Calculated properties

SnGeTe2 (Imma) by GGA-PBE (remark: doubtful: it includes the strain energy of another functional's geometry) => energy relative to the R-3m ordering 12.84 meV atom⁻¹